C substituting for B in In2Ga2BAs5 (space group I-4m2) (1 in 5) was studied in LDA (remark: doubtful: it includes the strain energy of another functional's geometry), where its energy of substitution equals 2.91 eV.
Within PET-OMat-S (machine-learned potential), CaRu2As2 (space group I4/mmm, No. 139) is found to have an enthalpy of formation of -0.62 eV per atom.
A substitutional magnesium impurity at the sodium site in double perovskite Rb2NaInF6 (1-in-4 replacement) was studied in r2SCAN (remark: doubtful), where its net magnetic moment of the simulation cell (spin only) equals 0.407 μB and its maximum site-projected spin moment equals 0.023 μB.
Within PBEsol, a neutral gallium antisite on the gold site in BaAu2Ga2 (space group I4/mmm, No. 139) (calculated in a cell of 25 atoms) is found to have a DOS near E_F (about ±0.4 eV) of 0.498 states/eV per atom.
A substitutional arsenic impurity at the tungsten site in C40 tungsten silicide (1-in-9 replacement) was studied in HSE06, where its energy of substitution equals 4.76 eV.
Within r2SCAN, the (100) surface plane of ScPdAuAg (space group I-4m2, No. 119) (t_film = 8.0 Å) is found to have a WF of 4.17 eV.
ordered Ba1.5Sr0.5SH2 (space group Cm, No. 8) was studied in PBEsol, where its bulk modulus B equals 39 GPa.
Within r2SCAN, a substitutional calcium impurity at the scandium site (site 1 of 2) in cubic scandium(III) oxide (1-in-16 replacement) is found to have a calculated largest energy gap near the Fermi level of 4.397 eV and a calculated electronic gap between occupied and empty levels of 0.000 eV. As measured, undoped Sc2O3 (Ia-3) has a band gap of 6.0 eV (approximate).